{"formula": "H:Si(110) surface", "case": "reaction GeH3SiH3(g) + H* → SiH3* + GeH4(g) (exchange with a surface group; the molecule's Si atom gives one of its own H atoms to the leaving group, and takes the surface's) at a surface Si atom, slab area 1.25 nm² per cell", "xc": "HSE06-D3(BJ)//r2SCAN+rVV10 with a CCSD(T) cluster correction", "remark": "not checked against measurements", "binding energy of the reactant to the surface (negative if bound) [eV]": -0.32, "final-state energy with the by-product desorbed, referenced to the isolated reactants [eV]": -0.14, "energy of the adsorbed products relative to the separated reactants, prior to desorption [eV]": -0.32, "desorption energy of the gas-phase product [eV]": 0.18}
{"formula": "α-quartz SiO2(0001) with 9.7 geminal silanols per nm²", "case": "etch step (*O)2SiF2 + CF4(g) → (*O)SiF3 + *OCF3 (CF4 breaking the Si-O back bond), 1.44 nm² cell", "xc": "r2SCAN+rVV10", "remark": "not checked against measurements", "adsorption energy ΔE_ads of the unreacted species (more negative = more strongly bound) [eV]": -0.21, "reaction energy from separated reactants to product [eV]": 1.65, "reaction energy at the most favourable site found (product relative to separated reactants) [eV]": 0.99}